{"compound": "PdPtNiTe6", "space_group": "P312, #149", "method": "BEEF-vdW", "calculated energy gap [eV]": 0.00}
{"compound": "KRhSe2(10-10) surface", "space_group": "P-3m1, #164", "system": "16.5 Å film", "method": "DFT-HSE06", "calculated energy gap [eV]": 1.40}